DFT results

At the transition-state theory on rev-vdW-DF2//r²SCAN+rVV10 level, HfCl4 adsorbed on a full inhibitor layer of aniline (bound by aniline + OH* → C6H6N* + H2O; 4.6 per nm²) on hydroxylated m-HfO2(-111) (2.3 terminal OH/nm², 2.3 bridging OH/nm²) (A = 1.31 nm², P = 10 Pa) (remark: not checked against measurements; with estimated vibrations) shows a log10(θ) at adsorption-desorption equilibrium for the intact molecule, 250 °C, reactions ignored of -10.6.